Computed values

| Compound | Symmetry | Case | Functional | Remark | Highest optical phonon frequency at Γ [1/cm] |
|---|---|---|---|---|---|
| Sr2CdH6 | P-3m1, No. 164 | - | SevenNet-0 (machine-learned potential) | without LO-TO splitting | 1108 |
| UHg2 | P6/mmm, No. 191 | +3.6% biaxial strain in the (0001) plane | MACE-MPA-0 (machine-learned potential) | without LO-TO splitting | 97 |